DFT results

HSE06 ΔSCF on r²SCAN+rVV10 geometries run on Si(100)-(2×1) with every dimer capped by one OH and one H, the OH groups aligned on one side of the row, F atom (bonded to Ta; F-Ta 1.90 Å; one of 4 alike) of intact adsorbed TaF5, surface coverage 0.85 nm⁻² (remark: not checked against measurements; the surface is metastable, as it has a lower form) finished: core-level F 1s binding-energy shift (relative to F bonded to Ta in gaseous TaF5, a mean over 5 such atoms) = -3.26 eV
B3LYP-D4/C-PCM run on the first intermediate in the aqueous cleavage of the Si-Ge bond of SiF3-Ge(SiH3)3 (a cluster model of SiGe) by HF, 3 further explicit waters, etchant at 1 mol/L, associative path; at this point: adduct finished: Si-Ge distance (bond to the leaving group) = 2.390 Å